r2SCAN + T-matrix and Boltzmann transport gives a magnesium dopant on a zinc site (Mg$_{\mathrm{Zn}}$) in GaInZnO$_4$ [R3m] (ordered approximant, 1×10²⁶ neutral defects/m³) (remark: this method missed its lab check; the real, disordered material conducts heat much less well) an average rate of phonon scattering by defects at 0.5 THz of 0.0026 ns⁻¹, an average rate of phonon scattering by defects at 1 THz of 0.044 ns⁻¹, an average rate of phonon scattering by defects at 1.5 THz of 0.25 ns⁻¹, an average rate of phonon scattering by defects at 2 THz of 0.86 ns⁻¹, an average rate of phonon scattering by defects at 3 THz of 12 ns⁻¹ and an average rate of phonon scattering by defects at 4 THz of 23 ns⁻¹.